With HSE, we obtain for a Pt₂Ca(101̄0) slab (space group P6₃/mmc) (t_film = 13.9 Å) an electron work function of 3.2 eV.

With r2SCAN+SOC, we obtain for a PdNb(1 0 0) slab (space group C2/m) (t_film = 9.1 Å) an electron work function of 4.4 eV.

With LDA, we obtain for the Cl_S defect in a sheet of Ga₂Mg₂S₂Se₃ (25% Cl doping) (remark: doubtful: the k-mesh, or the interpolation on it, may be too coarse) an electron work function of 4.4 eV.

Calculations on a NiIrSi(1 1 0) slab (space group F4̄3m) (t_film = 11.5 Å) with BLYP yield an electron work function of 4.7 eV.

With TM, we obtain for the (110) surface of NdCu2In (space group Fm-3m) (4.7 Å film) an electron work function of 2.9 eV.

Calculations on an InAu₂La(101̄0) slab (space group P6₃/mmc) (t_film = 12.5 Å) with AM05 yield an electron work function of 3.2 eV.

Calculations on a CuRhZrSi₂(1 0 0) slab (space group I4̄m2) (t_film = 7.5 Å) with HISS yield an electron work function of 4.5 eV.

Calculations on a Ga₂Y₂Mg(1 0 0) slab (space group P4/mbm) (t_film = 11.0 Å) with HSE yield an electron work function of 3.2 eV.

Measurements on Ir (Fm-3m) find a work function of 5.27 eV (thermionic). With r2SCAN+SOC, we obtain for a fcc iridium(3 1 1) slab (space group Fm3̄m) (t_film = 10.4 Å) an electron work function of 5.3 eV.

Calculations on a slab cut parallel to the (100) plane of TaBa₂As₃ (thickness ≈ 13 Å, indices referred to the ordered cell, Sb substituted for the outermost As) with GGA-PBEsol yield an electron work function of 2.7 eV.

Calculations on an Al₅NiPd₄(1 1 0) slab (space group P4/mmm) (t_film = 4.2 Å) with HSE yield an electron work function of 4.8 eV.

With HSE12s+SOC, we obtain for a TaHfB₄(112̄0) slab (space group P6/mmm) (t_film = 6.2 Å) an electron work function of 4.7 eV.

Calculations on an InRh₅Ta₄(1 1 0) slab (space group P4/mmm) (t_film = 8.1 Å) with HSE yield an electron work function of 4.5 eV.

With LDA, we obtain for the (10-10) surface of Y3CoAl3Sn2 (space group P-62m) (6.2 Å film) an electron work function of 3.9 eV.

Calculations on a RhNbZr₂(1 1 0) slab (space group P4/mmm) (t_film = 7.0 Å) with GGA-PBEsol yield an electron work function of 4.2 eV.

With rev-vdW-DF2, we obtain for a Pd₂PtLa₂(0 1 0) slab (space group Immm) (t_film = 13.3 Å) an electron work function of 3.6 eV.